First-principles data

[r2SCAN] ScPtZn (Cmcm), (010) surface, ending in 2 Zn over Pt: electron work function = 4.13 eV
[r2SCAN+rVV10] Bi₂SbSe₃ (P-3m1): formation energy = -0.36 eV atom⁻¹
[r2SCAN] AlN, (Hf_Al + Zn_Al) complex: association energy for (Hf_Al–Zn_Al)• formed from Hf_Al• + Zn_Al× (positive if bound) = 0.17 eV, association energy for (Hf_Al–Zn_Al)× formed from Hf_Al• + Zn_Al′ (positive if bound) = 0.66 eV, association energy for (Hf_Al–Zn_Al)′ formed from Hf_Al× + Zn_Al′ (positive if bound) = 0.20 eV
[r2SCAN] Ba₂ZrSnO₆ (Fm-3m), neutral V_Ba center, Ba-rich conditions: defect formation energy without geometry optimisation = 10.62 eV, variation of the total magnetic moment = 1.9 μB
[r2SCAN] MgRhCuAu (Pmmm), (111) surface, ending in MgRhCuAu over MgRhCuAu: outward displacement of the outermost Rh atoms relative to the slab centre = -0.14 Å, outward displacement of the outermost Au atoms relative to the slab centre = 0.01 Å, outward displacement of the outermost Mg atoms relative to the slab centre = 0.14 Å, outward displacement of the outermost Cu atoms relative to the slab centre = -0.07 Å
[r2SCAN] Gd0.5Er0.5PdSi (Pmmn), random alloy: mean absolute spin magnetic moment in Gd atomic spheres with the Er 4f moments omitted = 7.06 μB
[r2SCAN+rVV10 with HSE06 band edges] GeSeS (P2₁/c), Cr_Ge center: charge-state transition level (0/1+) referenced to the VBM = 0.31 eV, charge-state transition level (0/1+) under the CBM = 2.30 eV, charge-state transition level (1−/0) referenced to the VBM = 1.51 eV, charge-state transition level (1−/0) under the CBM = 1.10 eV
[r2SCAN] NaYbS₂(10-14) surface (R-3m), top layer S, then NaYb: local magnetic moment of the topmost Yb atoms = 0.73 μB
[r2SCAN+rVV10] Sr₂Ni₃ (P-3m1): net magnetic moment μ = 0.12 μB per atom
[r2SCAN with HSE06 band edges] α-Mg₂GeO₄, Geᵢ center: ZPL (e⁻ capture at q = +3) = 3.55 eV, relaxation energy for electron capture in charge state +3 = 1.31 eV, mean phonon energy Eph for capture of an electron by the +3 charge state = 61 meV, lower bound on the Huang–Rhys factor S for electron capture in charge state +3 = 21.5, classical nonradiative multiphonon (NMP) barrier for electron capture in charge state +3 = 0.95 eV, emission peak energy for radiative electron capture in charge state +3 = 2.23 eV
[r2SCAN] Fe₆GaSi(001) surface (P4/mmm), top layer FeGa, then 2 Fe and, on the other side, top layer 2 Fe, then FeSi: mean specific surface energy = 2.19 J/m2, mean direction-averaged surface stress (tensile positive) = 3.7 N/m
[r2SCAN+rVV10 with HSE06 band edges] beta-ZrNBr, Nᵢ center, optimal growth conditions for forming the defect (remark: further charges may be stable): charge-state +1 formation energy (EF at the VB maximum) = 3.32 eV, charge-state 0 formation energy (EF at the VB maximum) = 4.39 eV, charge-state -1 formation energy (EF at the VB maximum) = 5.35 eV, charge-state -2 formation energy (EF at the VB maximum) = 7.98 eV, charge-state -3 formation energy (EF at the VB maximum) = 9.51 eV
[r2SCAN on a learned potential's paths] Sc3SnC (Pm-3m), Sc migration by the interstitial mechanism, path: the easiest that leads in all three directions: Em (3D) = 1.03 eV
[HSE06] SrSc₂Se₄(001) surface (Pnma), top layer Se, then Sr, from the bulk band edges: ionization potential = 5.70 eV
[HSE06] Ga₄SnSb₂Se(001) surface (I-42m), top layer half a plane of Ga, then SnSe, from the bulk band edges: ionization potential = 4.59 eV
[DD-RSH-CAM] YSbSe₃ (P2₁/m), Mg_Y center: charge-state transition level (1−/0) referenced to the VBM = 0.04 eV, charge-state transition level (1−/0) under the CBM = 1.42 eV
[r2SCAN] Hf₄CuP (P4/mcc), Cu_Hf + Hf_Cu antisite pair, charge: 0: formation energy of a close antisite pair = 2.53 eV
[r2SCAN+rVV10] LaScC(012) surface (Pmmn), top layer LaSc, then C: electron work function = 3.09 eV
[r2SCAN with HSE06 band edges] Y₄Si₂O₇S₃ (I4₁/amd), V_S center, Wyck. 4a, frac. coords. 0 0.75 0.12, most defect-favoring growth limit (remark: further charges may be stable): charge-state +2 formation energy (EF at the VB maximum) = -3.37 eV, charge-state +1 formation energy (EF at the VB maximum) = -0.57 eV, charge-state 0 formation energy (EF at the VB maximum) = 2.71 eV
[r2SCAN] Sc₄In₂O(101) surface (I4/mmm), top layer half a plane of ScO, then Sc: electron work function = 3.02 eV
[r2SCAN] Zr₁₀Al₆O(0001) surface (P-31m), top layer half a plane of Zr, then Zr₃Al₃: specific surface energy = 1.73 J/m2
[r2SCAN] MnCoP (Pnma), isolated In impurity (remark: it replaces P): E_sol at the solubility limit = 2.19 eV, solute-induced volume change = 15.2 Å³ per solute atom
[r2SCAN] half-Heusler ScPtBi(110) surface, top layer ScPtBi, then ScPtBi: mean in-plane tensile surface stress = 1.4 N/m
[DD-RSH-CAM] HfOS (P2₁3), F_S center: charge-state transition level (0/1+) referenced to the VBM = 4.31 eV, charge-state transition level (0/1+) under the CBM = 0.06 eV